{"compound": "tetragonal MgMnFeS₃", "space_group": "P4/nmm", "method": "r2SCAN+rVV10", "maximum local moment m_max [μ_B]": 4.36, "magnetic polarization J [T]": 0.00, "Fermi-level spin polarization magnitude [%]": 0.00, "energy advantage of parallel spin alignment over the best alternative arrangement [meV per magnetic atom]": -205}
{"compound": "monoclinic AlMoO₃(PO₄)", "space_group": "P2₁/c", "method": "r2SCAN+rVV10", "density ρ [g/cm^3]": 3.39, "formation energy with respect to competing phases [meV atom⁻¹]": 86, "cohesive energy [eV atom⁻¹]": 5.81}
{"compound": "rhombohedral K₃SbTe₃Se", "space_group": "R3m", "method": "r2SCAN+rVV10", "bulk modulus [GPa]": 15}
{"compound": "triclinic NbAs₃O₃", "space_group": "P-1", "system": "without spin polarization", "method": "r2SCAN+rVV10", "density ρ [g/cm^3]": 5.15, "cohesive energy [eV atom⁻¹]": 5.03, "density of states at the Fermi energy [per eV per atom]": 0.009}
{"compound": "monoclinic Sc₂SiSe₅", "space_group": "C2/m", "method": "r2SCAN+rVV10", "density ρ [g/cm^3]": 4.34, "cohesive energy [eV atom⁻¹]": 4.72}
{"compound": "CsRbKAuPb3Sn", "space_group": "Pc", "method": "r2SCAN", "V/N [Å^3/atom]": 40.7}
{"compound": "trigonal TiSi₂N₄", "space_group": "P-3m1", "method": "r2SCAN", "calculated Eg (direct) [eV]": 1.92}
{"compound": "cubic PuCmFe₄", "space_group": "F-43m", "method": "r2SCAN", "bulk modulus [GPa]": 99}
{"compound": "orthorhombic BaCr₂RuO₆", "space_group": "Cmcm", "method": "r2SCAN+U", "remark": "the magnetic order is undecided", "maximum local moment m_max [μ_B]": 2.40, "magnetic polarization J [T]": 0.33, "energy advantage of parallel spin alignment over the best alternative arrangement [meV per magnetic atom]": -40}
{"compound": "Nb5Co4Ge", "space_group": "Imma", "method": "r2SCAN", "E_f [eV atom⁻¹]": -0.17}
{"compound": "trigonal La₃Hf₄N₃", "space_group": "P-3", "method": "r2SCAN", "remark": "the magnetic order is undecided", "maximum local moment m_max [μ_B]": 0.09, "magnetic polarization J [T]": 0.01, "Fermi-level spin polarization magnitude [%]": 5}
{"compound": "tetragonal PdScAlTe₅", "space_group": "P4/nmm", "method": "r2SCAN+rVV10", "V/N [Å^3/atom]": 26.3}
{"compound": "tetragonal Mn₃Co", "space_group": "P4₂/mnm", "method": "r2SCAN", "G-modulus [GPa]": 67, "Young modulus [GPa]": 167}
{"compound": "half-Heusler yttrium platinum bismuthide", "method": "r2SCAN+D4", "V/N [Å^3/atom]": 24.9}
{"compound": "tetragonal Zr₁₀O₁₄N₂Se₃", "space_group": "I-4m2", "method": "r2SCAN+rVV10", "E_f [eV atom⁻¹]": -3.17}
{"compound": "triclinic ZnSnWSe₅", "space_group": "P-1", "method": "r2SCAN+rVV10", "magnetic moment per atom [Bohr magnetons per atom]": 0.00}
{"compound": "Zn2Al2PN5", "space_group": "Pc", "method": "r2SCAN+rVV10", "E_f [eV atom⁻¹]": -1.06}
{"compound": "triclinic FeScTaO₅", "space_group": "P-1", "method": "r2SCAN+U", "formation energy with respect to competing phases [meV atom⁻¹]": 32}
{"compound": "U2IrZn3", "space_group": "Cmcm", "method": "r2SCAN", "remark": "the magnetic order is undecided", "magnetic moment per atom [Bohr magnetons per atom]": 0.25}
{"compound": "monoclinic BaY₂Mo₄O₁₆", "space_group": "C2/c", "method": "HSE06", "calculated Eg (direct) [eV]": 4.71}
{"compound": "rhombohedral Rb₆Ba₄Ni₅Ir₅O₃₀", "space_group": "R-3m", "method": "r2SCAN", "magnetic moment per atom [Bohr magnetons per atom]": 0.10}
{"compound": "NaRuO(SO4)", "space_group": "C2/c", "method": "r2SCAN", "V/N [Å^3/atom]": 11.6}
{"compound": "rhombohedral MgCdTeSe", "space_group": "R3m", "method": "r2SCAN+rVV10", "density ρ [g/cm^3]": 4.69, "formation energy with respect to competing phases [meV atom⁻¹]": 72, "cohesive energy [eV atom⁻¹]": 3.01}
{"compound": "rhombohedral MnNbS₂", "space_group": "R3m", "method": "r2SCAN+rVV10", "remark": "the magnetic order is undecided", "maximum local moment m_max [μ_B]": 3.87, "magnetic polarization J [T]": 0.00, "Fermi-level spin polarization magnitude [%]": 0.00, "energy advantage of parallel spin alignment over the best alternative arrangement [meV per magnetic atom]": -3}
{"compound": "orthorhombic SrYO₂", "space_group": "Pca2₁", "method": "r2SCAN", "V/N [Å^3/atom]": 21.2}
{"compound": "orthorhombic NbV₅AuSn", "space_group": "Pmm2", "method": "r2SCAN", "G-modulus [GPa]": 72, "Young modulus [GPa]": 185}
{"compound": "orthorhombic lanthanum ferrite", "space_group": "Cmcm", "experiment": "LaFeO3 (Pnma): ordered moment = 4.6 μB (for Fe); LaFeO3 (orthoferrite (perovskite), Pnma): saturation magnetisation = 0.00829 T (298 K, weak net moment of canted antiferromagnet)", "method": "r2SCAN", "maximum local moment m_max [μ_B]": 3.56, "magnetic polarization J [T]": 0.25}
{"compound": "MnFeGa2Rh4O12", "space_group": "P-6m2", "method": "HSE06", "V/N [Å^3/atom]": 10.5}
{"compound": "hexagonal Mo₂SiO₅", "space_group": "P6₃/mmc", "method": "r2SCAN", "E_f [eV atom⁻¹]": -1.90}
{"compound": "orthorhombic Zr₄PtSi₄", "space_group": "Amm2", "method": "r2SCAN", "V/N [Å^3/atom]": 17.2}
{"compound": "monoclinic GeMoO₄", "space_group": "P2/c", "method": "r2SCAN", "calculated Eg (direct) [eV]": 0.22}
{"compound": "monoclinic GdNbSiN₄", "space_group": "C2/c", "method": "r2SCAN+rVV10", "density ρ [g/cm^3]": 5.83, "formation energy with respect to competing phases [meV atom⁻¹]": 99, "cohesive energy [eV atom⁻¹]": 6.41}